isolated Ru adatom on Ru(0001) with 0.25 ML of Bi substituted into the surface layer / PBEsol (remark: the clean slab's structure differs between functionals; the added element's arrangement is assumed) / d<sub>min</sub>(adatom–Ru) at the lowest-energy adsorption site 2.36 angstrom / height h at the preferred adsorption site, above the top atom of the clean surface 0.67 angstrom / Bader charge at the lowest-energy site -0.17 e / magnitude of the adatom's Hirshfeld magnetic moment (spin only) at the lowest-energy site 0.00 Bohr magnetons